When a Zn atom (bonded to 4 O; 3.12 Å from the defect) at an O vacancy (charge 0; the missing O was bonded to 1 Ga and 3 Zn; nearest metals Ga at 1.6 Å, Zn at 1.8 Å, Zn at 1.8 Å, Zn at 3.1 Å and Ga at 3.4 Å) in non-crystalline InGaZnO4 formed by cooling at 3 kelvin per picosecond is calculated with r2SCAN (remark: not checked against measurements; a learned potential made the glass; with the core hole its sign may differ), the initial-state zinc 1s core-electron binding energy minus its mean value in the film without defects is 0.58 eV and the initial-state ΔBE(Zn 1s) vs. the same atom without the defect is 0.49 eV.